r2SCAN+rVV10 on rescaled rev-vdW-DF2 geometries predicts that subsurface oxygen occupying an interstitial position in Al-terminated NiAl(100) (oxygen overlayer of 4.5 atoms/nm² (3 per cell), most loosely bound atom at its most stable interstitial site 2.15–4.3 Å deep, others left adsorbed) (remark: the same calculation in rev-vdW-DF2 missed its lab check on pure metals; the layer reconstructs the surface, and other reconstructions may be lower; metastable, as a structure with a displaced host atom lies lower) has an E − E(O on surface) of 3.32 eV.